Computed values

1. O'3-NaNiO2 [C2/m]: WC magnetization M 0.25 μB/atom